First-principles data

Au5PtBa12 (space group C2/m) by r2SCAN+rVV10 → energy of formation -0.54 eV/atom
Ca2Pt4Zn3 (space group Cmce) by r2SCAN → energy of formation -0.82 eV/atom